Computed values

r2SCAN+rVV10 run on hydroxylated bixbyite Y2O3(111), with 3.1 bridging OH per nm², after adsorbing 3.1 HF per nm², 1.94 nm² cell (remark: a rebuilt layer, which a real surface needn't reach) finished: modification-induced vacuum level shift, measured against the potential deep inside the slab = -0.41 eV
RPBE//r2SCAN+rVV10 run on Ir(111), with a quarter layer of O in fcc hollows (2×2), after adsorbing 7.9 Cl per nm², 1.02 nm² supercell (remark: r2SCAN+rVV10 missed its lab check on level shifts) finished: electronic work function = 5.76 eV, modification-induced work function change, ΔΦ = 0.33 eV
rev-vdW-DF2//r2SCAN+rVV10 run on bare Ru(0001) surface, reaction Si(nBu)(OH)3 → C4H11O3Si* + H* (by O-H scission; Si(nBu)(OH)3 = butyltrihydroxysilane), surface cell area 1.01 nm² (remark: r2SCAN+rVV10 missed its lab check on barriers) finished: activation barrier relative to the adsorbed state = 0.47 eV, transition-state level, with the zero of energy at the separated reactants = -0.86 eV
RPBE at r2SCAN's lattice run on MgO (magnesium oxide), titanium–boron complex (Ti_Mg–B_Mg), charge +2, C1 but nearly Cs symmetry, local vibrational mode: the 2nd highest of 4 (remark: its lab check passed, but had no case like this) finished: harmonic vibrational frequency = 1122 cm⁻¹
TASK run on N vacancy near the interface, SiO2 on Si3N4, z = 1.8 Å into a-Si3N4 (z = 0 at interface 1), bonding neighbors: 3 Si (remark: one site in one model; shallow levels aren't counted; the defect moves or rebonds away from this site) finished: stable charge state at the a-Si3N4 VBM = 1 e, thermodynamically stable charge state for E_F at the a-Si3N4 CBM = -1 e
r2SCAN + T-matrix and Boltzmann transport run on bixbyite indium oxide in Ia-3, No. 206, potassium substitutional on indium (K_In), In site with S6 symmetry, charge state -2, free-carrier scattering neglected, defect concentration 1 × 10²⁰ cm⁻³ (remark: this method missed its lab check on dopants that give free carriers; rough, as an atom is too loosely held to be harmonic) finished: mean rate of pure mass-difference scattering of phonons by defects at 0.5 THz = 0.0067 ns⁻¹, mean rate of pure mass-difference scattering of phonons by defects at 1 THz = 0.10 ns⁻¹, mean rate of pure mass-difference scattering of phonons by defects at 1.5 THz = 0.49 ns⁻¹, mean rate of pure mass-difference scattering of phonons by defects at 2 THz = 1.6 ns⁻¹, mean rate of pure mass-difference scattering of phonons by defects at 3 THz = 14 ns⁻¹, mean rate of pure mass-difference scattering of phonons by defects at 4 THz = 27 ns⁻¹
r2SCAN run on AlN in P63mc, Sn on N's site at the prismatic stacking fault on (11-20), with a shift of 1/2[1-101], charge -1 finished: Bader charge on Sn at the site closest to the fault plane = -2.64 e, nearest-neighbor distance of Sn on the site nearest the fault plane = 2.34 Å, net atomic charge of Sn from Bader analysis, far from the fault = -2.70 e, Sn nearest-neighbour distance far from the fault plane = 2.331 Å
harmonic transition-state theory on optB88-vdW//rev-vdW-DF2 run on surface reaction HN(CH3)2(ad) → N(CH3)2(ad) + H(ad) on the Si termination of tetragonal MoSi2(112) in the presence of preadsorbed Si (14.5 atoms per nm²), supercell area of 1.24 nm² (remark: the same calculation in rev-vdW-DF2 missed its lab check on clean surfaces' barriers; the surface itself rearranges; the layer rearranges into a higher form than its reference, and a lower one may exist; the layer is metastable) finished: 200 °C forward rate constant, log10(k/s⁻¹) = 6.7, 300 °C forward rate constant, log10(k/s⁻¹) = 7.8, 400 °C forward rate constant, log10(k/s⁻¹) = 8.6
r2SCAN+rVV10//rev-vdW-DF2 run on adsorbed SiCl on Si/Ti-terminated Ti5Si3(0001) (remark: the same calculation in rev-vdW-DF2 missed its lab check; run without spin, with rev-vdW-DF2's change with spin added; the program warned about an electronic state) finished: formation energy w.r.t. SiH4(g) + HCl(g) + H2(g) = -1.74 eV
PBEsol run on hydroxylated α-cristobalite SiO2(101) (single silanols, 4.9 OH/nm²), band of the Si-H stretch of SiH2 bonded to two O (2 modes per cell) at the reacting site after the step O-SiH3* + H2O → O-SiH2(OH)* + H2 (earlier: SiH3(NiPr2) binds at O-H and loses NiPr2 as HNiPr2), 1.6 nm² surface cell (remark: the product may have lower forms) finished: ⟨d⟩ of the stretching bonds = 1.489 Å
ωB97X-D3(BJ) run on the reactant complex of the gas-phase protolysis Zn(C2H5)2 + (CH3)2NNH2 → Zn(CH3N(CH3)NH)(C2H5) + C2H6, singlet finished: Zn–C distance (bond broken in the reaction) = 1.99 Å, Mayer bond order for the zinc–carbon bond that undergoes cleavage in the reaction = 0.94, H–N distance (bond broken in the reaction) = 1.01 Å, Mayer bond order for the hydrogen–nitrogen bond that undergoes cleavage in the reaction = 0.98, Zn-N internuclear distance for the bond formed in going from reactants to products = 2.31 Å, MBO of the Zn–N bond that forms in the reaction = 0.18
r2SCAN run on B at the Cu Σ11 (113) symmetric tilt GB with [1-10] tilt axis (fcc), area per solute atom of 0.85 nm² (remark: only its sign was checked against measurements) finished: Rice-Wang change in cleavage work per impurity atom (negative when embrittling), impurity at its minimum-energy site on either cleaved surface = 0.31 eV, W_sep(segregated) − W_sep(clean), solute at the lowest-energy site on either fracture surface = 0.06 J/m^2
ωB97X-D3(BJ) run on gaseous Ru(CO)4(NCMe)⁻, doublet, in loosely held pieces, anion of: (acetonitrile)tetracarbonylruthenium finished: stockholder (Hirshfeld) charge on Ru = 0.09 e, Hirshfeld spin population on the Ru atom = 0.54
r2SCAN+rVV10 run on MgO in the rock-salt structure with Sr occupying 4 of the 16 Mg sites in the cell, one special quasirandom structure, stress-free, space group P1 (remark: not checked against measurements) finished: effective coordination number of Sr = 5.8, maximum deviation of strontium from its ideal crystallographic position = 0.11 Å, maximum deviation of oxygen from its ideal crystallographic position = 0.37 Å
HSE06 ΔSCF on r2SCAN geometries run on GaAs (gallium arsenide), hydrogen–nitrogen complex (H_i–N_As), charge +1, atom: As with 4 Ga at 2.38 to 2.49 Å, 3.6 Å from the defect (remark: such values missed their lab check; one k-point can split like atoms by about 0.3 eV) finished: As 3d core-level shift relative to the perfect crystal = 0.40 eV
scalar-relativistic ωB97M-V run on single gas-phase pair of neutral In and Sn atoms, lowest-lying state found, measured from the free-atom dissociation limit (remark: not checked against measurements) finished: pair potential V(r) at r = 2.4 Å = -1.042 eV
r2SCAN+rVV10 run on ZrO2:Y (6.25 cat%) in the monoclinic P21/c phase with compensating V_O on 1.56% of sites, -2% biaxial strain relative to the polar phase's (001) plane, lowest-energy orientation for this phase, one Zr30Y2O63 SQS cell finished: volume per cation = 34.42 Å³, mean biaxial stress (tension positive) = -9.6 GPa
scalar-relativistic CCSD(T) run on single gas-phase pair of neutral Br and Mo atoms, classical trajectories on the repulsive branch of the lowest potential curve found, at the stated c.m. energy (remark: not checked against measurements) finished: cross section for momentum transfer at an energy of 100 eV = 4.73 Å², cross section for momentum transfer at an energy of 300 eV = 2.97 Å², cross section for momentum transfer at an energy of 1000 eV = 1.57 Å², cross section for momentum transfer at an energy of 3000 eV = 0.829 Å²
rev-vdW-DF2 run on CuAl2 (copper dialuminide) in I4/mcm, No. 140, (100)-oriented surface, outer planes as cut: Al2/Al2/Cu2/Al2 at depths of 0.0/1.1/2.1/3.0 Å, axes: 6.0 × 6.0 × 4.9 Å (remark: not checked against measurements) finished: surface energy per unit area (at mid-range chemical potentials) = 1.27 J/m^2, surface energy per unit area (Al-poor limit) = 1.30 J/m^2, surface energy per unit area (Al-rich limit) = 1.24 J/m^2
RPBE//rev-vdW-DF2 run on reaction Al(CH3CH(CH2)CH3)(EtCp)* → Al(EtCp)* + CH3CH(CH2)CH3* on Al/Co-terminated CoAl(110) (remark: the program warned about an electronic state) finished: forward barrier E_a,fwd, referenced to the adsorbed reactant = 1.27 eV
r2SCAN + SOC + Boltzmann transport with a constant mean free path run on LiAu3 in Pm-3m, r2SCAN structure (remark: the same calculation in r2SCAN missed its lab check; the mean Hall coefficient's sign depends on the scattering that is assumed) finished: low-field ordinary Hall constant at 295 K (positive if hole-like) = -0.040 ×10⁻¹⁰ m³/C
HSE06 on r2SCAN+rVV10 geometries run on stack of MoS2, MoS2 and WS2 (bottom to top) in AbA BcB AbA stacking, stacking listed bottom to top, anions in uppercase, layers strained to a common in-plane lattice constant (remark: not checked against measurements) finished: calculated electronic band gap = 1.52 eV
r2SCAN run on Pd2Si (palladium silicide) in P-62m, No. 189, Pd_Si–V_Si defect complex (remark: not checked against measurements; may not be converged with the cell's size; the crystal distorts easily, so it may depend on the cell) finished: ΔV_m (c axis) = -0.6 Å³, magnitude of the imaginary frequency at the saddle point along c = 0.6 THz
r2SCAN+rVV10 run on (100)-oriented TiO2/SiO2 superlattice in the rutile structure, 2 and 2 cation planes in turn, stress-free, space group Pmn21, the ideal rutile cell's axes (remark: not checked against measurements) finished: lattice parameter a = 4.432 Å, unit cell parameter b = 4.357 Å, c-axis length = 2.806 Å, formula-unit volume = 27.09 Å³
PBE0-D3(BJ)//ωB97X-D3(BJ) run on vapor-phase Ir(NH2)2 splitting into neutral Ir(NH2) and NH2 fragments (remark: not checked against measurements) finished: BDE(0 K) = 3.64 eV
r2SCAN-D4/SMD//B3LYP-D4 run on Si–O bond cleavage in SiF3-OSi(OH)3 (a cluster model of SiO2) by aqueous F⁻ in the presence of NH4⁺, 1 M pre-complexed etchant, +3 explicit H2O, associative route (remark: this method missed its lab check) finished: ΔG‡(25 °C, largest rise from reactants or any earlier minimum) = 31.3 kJ/mol, log10 of the per-bond transition state theory rate in s⁻¹ at 25 °C with 1 M preformed etchant complex = 7.3
r2SCAN+rVV10 run on P42/nmc tetragonal Hf0.5Zr0.5O2, Gd on 12.5% of cation sites, compensating O vacancies on 3.12% of O sites, -2% biaxial strain relative to the polar phase's (001) plane, lowest-energy orientation for this phase, one Hf14Zr14Gd4O62 SQS cell (remark: the tetragonal cell is distorted, and is tetragonal only on average; nearer to cubic than to tetragonal) finished: volumetric mass density = 8.379 g cm⁻³, effective infrared-active mode frequency = 272 cm⁻¹
CCSD(T)//ωB97X-D3(BJ) run on loss of H⁻ from TiHCl2 on gas-phase electron attachment to leave neutral TiCl2 (remark: not checked against measurements) finished: thermochemical onset at 0 K = 1.79 eV
r2SCAN+rVV10 run on amorphous Si3N4 with 4.3 NH2 and 4.3 NH per 100 Å² of surface, tricarbonyl(cycloheptatriene)molybdenum adsorbed on a full inhibitor layer of acetylacetone (enol) (bound by Hacac + NH2* → C5H7O2* + NH3; 3.4 per nm²), surface cell area 1.16 nm² (remark: not checked against measurements; one patch of a glass that a learned potential made; the slab has a lower form) finished: molecular ΔE_ads (negative for binding) = -0.65 eV
transition-state theory on r2SCAN+rVV10 run on hydrogenated amorphous silicon carbon nitride (SiCN:H) with 21 at.% H (model composition Si46N32C26H28), reaction Si-C + H2O → Si-OH + H-C of one molecule with one Si-C bond, single site chosen for a low-energy transition state: bond length 1.92 Å, Si under attack with 2 N and 2 C neighbors, departing C with 1 H and 3 Si neighbors and angles to the bond of 84°, 111° and 113° (remark: not checked against measurements; the glass is a bond-switching model; other bonds change too; the highest of 2 saddles; rough, as the saddle's unstable mode wasn't resolved; a higher saddle may lie on the way; no tunnelling or back reaction) finished: lg A at 25 °C (prefactor A in s⁻¹, incl. ZPVE contribution) = 13.2, lg A at 400 °C (prefactor A in s⁻¹, incl. ZPVE contribution) = 13.0, lg A at 900 °C (prefactor A in s⁻¹, incl. ZPVE contribution) = 13.0
r2SCAN run on amorphous In-Zn-O with In:Zn = 1:5, O atom (bonded to 4 Zn; 2.86 Å from the defect) at interstitial H (charge -1; as H on metal; nearest metals Zn at 1.6 Å, Zn at 1.7 Å, Zn at 2.4 Å, Zn at 2.6 Å and Zn at 3.1 Å) (remark: not checked against measurements; a learned potential made the glass; usually not the lowest form at this charge; without the cell's charged background, about 0.2 eV higher per unit of positive charge; with the core hole its sign may differ) finished: O 1s XPS binding energy shift (initial-state approximation) referenced to the mean of all O sites in the defect-free film = -0.31 eV, initial-state O 1s core-level shift (CLS) from the same atom's binding energy in the pristine structure = 0.04 eV
r2SCAN run on amorphous Ga-Zn oxide (Ga:Zn = 1:1), Zn atom (neighbours O at 1.93, 2.00 and 2.01 Å; H at 1.69 and 2.09 Å; nearest metal Ga at 3.11 Å; 1.69 Å from the defect) at an O vacancy holding two H (charge 0; as two H on metals; the missing O was bonded to 2 Ga and 1 Zn; nearest metals Ga at 1.8 Å, Zn at 1.9 Å, Ga at 2.2 Å, Zn at 3.2 Å and Ga at 3.2 Å) (remark: not checked against measurements; a learned potential made the glass; with the core hole its sign may differ) finished: Zn 1s XPS binding energy shift (initial-state approximation) referenced to the mean of all Zn sites in the defect-free film = 0.31 eV, initial-state Zn 1s core-level shift (CLS) from the same atom's binding energy in the pristine structure = 0.22 eV